First-principles data

amorphous InGaZnO4 (cooled at 3 K/ps), In atom (neighbours O at 2.08, 2.12, 2.22 and 2.55 Å; H at 1.73 Å; nearest metal Zn at 3.09 Å; 1.73 Å from the defect) at an O vacancy holding two H (charge 0; as two H on metals; the missing O was bonded to 1 In, 1 Ga and 1 Zn; nearest metals Zn at 2.1 Å, In at 2.1 Å, Zn at 2.7 Å, Ga at 3.0 Å and Ga at 3.1 Å) by LAK ΔSCF on r2SCAN geometries (remark: not checked against measurements; a learned potential made the glass) → In 3d core-level shift (CLS) from the mean In binding energy in the pristine film -0.01 eV